Computed values

We ran HSE06 on r2SCAN geometries on an O atom (bonded to 1 In and 2 Ga; 3.97 Å from the defect) at an O vacancy holding one H (charge -1; as H on metal; the missing O was bonded to 1 In and 2 Zn; nearest metals Zn at 1.9 Å, In at 2.4 Å, Zn at 2.8 Å, Ga at 3.2 Å and Ga at 3.4 Å) in InGaZnO4 (amorphous, low density, 5.24 g/cm³) (remark: such values missed their lab check; a learned potential made the glass; metals trap two of the electrons, and in HSE06 such forms are almost never as stable as charge +1) and found that its C_Q(¹⁷O) is 5.66 MHz.